{"formula": "Fe3P6O20", "sg": "C2221", "xc": "r2SCAN+U", "E_VBM − E_VBM(opposite spin) [eV]": 0.05, "onset of opposite-spin states above the bottom of the conduction band [eV]": 2.45}
{"formula": "K2LiTiAs2", "sg": "Ibam, orthorhombic", "xc": "r2SCAN+rVV10", "mean atomic volume [Å³/atom]": 25}